Computed values

compound, symmetry, system, method, remark, formation energy [eV]
Cs₃As, P6₃cm, "neutral Cs vacancy (next to 3 As and 9 Cs), 24-atom cell, Cs-rich", GGA-PBEsol, -, 0.91
Ba2MgCu3As4, P-4m2, "neutral As-on-Cu antisite (4-fold site), 30-atom cell, from the pure elements", PET-OMAD-S (machine-learned potential), -, 1.32
Y5Sc3, P4mm, "neutral Sc interstitial, 32-atom cell, Sc-rich", r2SCAN+SOC, doubtful: it includes the strain energy of another functional's geometry, 1.16
BaMg₆Ga₄, P6̄m2, "neutral Ga vacancy (9-fold site), 33-atom cell, from the pure elements", MS1, doubtful: it includes the strain energy of another functional's geometry, 1.41